Computed values

* single O₂ molecule in an interstitial position in amorphous InGaZnO₄ cooled from the melt at 270 K/ps, void-adjacent site where it sits as triplet O₂ in charge state 0, one O not bonded to any metal, the other bonded to In at 2.52 Å: HISS (remark: a learned potential made the glass; not checked against measurements, and a related check on crystals missed; one site in one model) correlation energy U including structural relaxation 0.63 eV